Co3 Ge1 Ni1 Si1 [Pm, #6]; MACE-MPA-0 (machine-learned potential); mean atomic volume 11.1 Å³ per atom